Computed values

Within r2SCAN+rVV10, a-Zn<sub>0.74</sub>Hf<sub>0.15</sub>Sn<sub>0.11</sub>O<sub>1.26</sub> (remark: a learned potential made the glass) is found to have a harmonic c<sub>V</sub> at 500 K of 0.474 J/(g K) and a harmonic c<sub>V</sub> at 600 K of 0.487 J/(g K).